{"formula": "4H-zinc sulphide", "case": "neutral point defect v_S (site 1 of 2), 32-site supercell, μ_Zn at the Zn-rich limit", "xc": "r²SCAN+D3(BJ)-ATM", "formation enthalpy [eV]": 2.20}
{"formula": "open-framework silicon (Si24)", "case": "neutral point defect v_Si (site 1 of 3), 36-atom cell, chemical potentials of the pure elements", "xc": "PBE", "formation enthalpy [eV]": 3.50}
{"formula": "HfSSe", "sg": "No. 156", "case": "neutral point defect Cu_i, 36-atom cell, chemical potentials of the pure elements", "xc": "PBE+D3(BJ)", "formation enthalpy [eV]": 0.39}
{"formula": "MoW2N3", "sg": "R32", "case": "neutral Mo vacancy, 24-atom cell, from the pure elements", "xc": "revTPSS", "remark": "doubtful: it includes the strain energy of another functional's geometry", "formation enthalpy [eV]": -1.49}
{"formula": "BaSrZrNbO6", "sg": "F-43m", "case": "neutral Sr-on-Ba antisite, 40-atom cell, from the pure elements", "xc": "PBEsol", "formation enthalpy [eV]": 0.14}
{"formula": "ZrTa2C3 (zirconium tantalum carbide)", "sg": "No. 164", "case": "neutral point defect v_Ta, 24-atom cell, chemical potentials of the pure elements", "xc": "PET-MAD-S 1.6 (machine-learned potential)", "formation enthalpy [eV]": 5.83}
{"formula": "Si5C4Ge", "sg": "Cm", "case": "neutral C vacancy (site 3 of 4), 30-atom cell, from the pure elements", "xc": "PET-OMat-S (machine-learned potential)", "formation enthalpy [eV]": 2.92}
{"formula": "Ti2CN", "sg": "No. 166", "case": "neutral point defect N_C, 28-atom cell, chemical potentials of the pure elements", "xc": "PET-OMat-S (machine-learned potential)", "formation enthalpy [eV]": -1.74}
{"formula": "theta-aluminum oxide", "case": "neutral point defect v_O (site 2 of 3), 30-site supercell, μ_O at the O-rich limit", "xc": "MACE-MPA-0 (machine-learned potential)", "formation enthalpy [eV]": 7.11}
{"formula": "W2SSeTe2", "sg": "P3m1", "case": "neutral W vacancy (next to 3 S and 3 Te), 24-atom cell, from the pure elements", "xc": "optB88-vdW", "formation enthalpy [eV]": 2.84}
{"formula": "PbSiGe2", "sg": "No. 1", "case": "neutral point defect v_Ge (site 3 of 4), 32-atom cell, chemical potentials of the pure elements", "xc": "r2SCAN", "formation enthalpy [eV]": 1.57}
{"formula": "Sc2In2GaN5 (scandium indium gallium nitride)", "sg": "No. 8", "case": "neutral point defect v_N (site 2 of 5), 30-atom cell, chemical potentials of the pure elements", "xc": "PBEsol", "formation enthalpy [eV]": 2.51}
{"formula": "hexagonal zinc metatitanate", "case": "neutral point defect v_Ti, 40-atom cell, chemical potentials of the pure elements", "xc": "PBEsol", "formation enthalpy [eV]": 14.35}
{"formula": "laitakarite (Bi4Se3)", "case": "neutral point defect Se_Bi (next to 6 Se), 28-site supercell, μ_Se at the Se-rich limit", "xc": "MACE-MPA-0+D3(BJ) (machine-learned potential)", "formation enthalpy [eV]": 0.75}
{"formula": "PtSTe", "sg": "No. 164", "case": "neutral point defect S_Te, 24-atom cell, chemical potentials of the pure elements", "xc": "PBE+D3(BJ)", "formation enthalpy [eV]": -0.12}
{"formula": "tungsten diarsenide", "sg": "No. 12", "case": "neutral point defect v_As (6-fold site), 36-site supercell, μ_As at the As-rich limit", "xc": "AM05", "remark": "doubtful: it includes the strain energy of another functional's geometry", "formation enthalpy [eV]": 1.79}
{"formula": "MgAl2", "sg": "Fd-3m", "case": "neutral Al-on-Mg antisite, 48-atom cell, Mg-rich", "xc": "PBEsol", "remark": "doubtful", "formation enthalpy [eV]": 0.44}
{"formula": "CdPbPF", "sg": "No. 129", "case": "neutral point defect Cd_Pb, 32-atom cell, chemical potentials of the pure elements", "xc": "PET-OMat-S (machine-learned potential)", "remark": "doubtful: it includes the strain energy of another functional's geometry", "formation enthalpy [eV]": 0.70}
{"formula": "SiGeO4", "sg": "No. 65", "case": "neutral point defect Ge_Si, 24-atom cell, chemical potentials of the pure elements", "xc": "PBEsol+D3", "remark": "doubtful: it includes the strain energy of another functional's geometry", "formation enthalpy [eV]": 3.39}
{"formula": "Zn2Cd2S3Se", "sg": "No. 156", "case": "neutral point defect v_Cd (site 1 of 2), 32-atom cell, chemical potentials of the pure elements", "xc": "r2SCAN", "formation enthalpy [eV]": 4.18}
{"formula": "zinc-blende AlAs", "sg": "F-43m", "case": "neutral As vacancy, 54-atom cell, As-rich", "xc": "PBEsol", "remark": "doubtful: it includes the strain energy of another functional's geometry", "formation enthalpy [eV]": 3.93}
{"formula": "andalusite (Al2SiO5)", "case": "neutral point defect v_O (site 1 of 4), 32-atom cell, chemical potentials of the pure elements", "xc": "PBEsol", "formation enthalpy [eV]": 6.02}
{"formula": "CuPt-type GaInAs2", "case": "neutral point defect In_As (next to 1 Ga and 3 In), 28-atom cell, chemical potentials of the pure elements", "xc": "SevenNet-0+D3(BJ) (machine-learned potential)", "formation enthalpy [eV]": 1.34}
{"formula": "barium antimonate", "sg": "No. 162", "case": "neutral point defect v_Sb, 27-atom cell, chemical potentials of the pure elements", "xc": "PBEsol+D3", "remark": "doubtful: it includes the strain energy of another functional's geometry", "formation enthalpy [eV]": 13.83}
{"formula": "6H-silicon carbide", "sg": "No. 186", "case": "neutral point defect Cu_i, 48-site supercell, μ_Si at the Si-rich limit", "xc": "PBE", "formation enthalpy [eV]": 5.90}
{"formula": "tetratantalum hafnium pentacarbide", "sg": "No. 12", "case": "neutral point defect O_i, 30-atom cell, chemical potentials of the pure elements", "xc": "PBEsol", "formation enthalpy [eV]": 1.80}
{"formula": "gallium(II) selenide", "case": "neutral point defect Ga_Se in a sheet, 36-site supercell, μ_Ga at the Ga-rich limit", "xc": "PBEsol", "formation enthalpy [eV]": 2.00}
{"formula": "Ga4Se3S", "sg": "P3m1", "case": "neutral S vacancy, 32-atom cell, from the pure elements", "xc": "LDA", "remark": "doubtful: it includes the strain energy of another functional's geometry", "formation enthalpy [eV]": 3.65}
{"formula": "Ti2RuNiSi2", "sg": "R-3m", "case": "neutral Si-on-Ni antisite, 24-atom cell, from the pure elements", "xc": "LDA", "formation enthalpy [eV]": 1.27}
{"formula": "TiWSi4 (titanium tungsten silicide)", "sg": "No. 22", "case": "neutral point defect v_Si (next to 5 Si, 3 Ti and 2 W), 36-atom cell, chemical potentials of the pure elements", "xc": "PET-MAD-S 1.6 (machine-learned potential)", "formation enthalpy [eV]": 1.30}
{"formula": "cubic perovskite rubidium magnesium fluoride", "sg": "No. 221", "case": "neutral point defect v_Mg, 40-atom cell, chemical potentials of the pure elements", "xc": "r²SCAN+rVV10", "formation enthalpy [eV]": 13.94}
{"formula": "β-Si3N4", "sg": "P63/m", "case": "neutral N interstitial, 28-atom cell, N-rich", "xc": "PBE", "remark": "doubtful", "formation enthalpy [eV]": 5.13}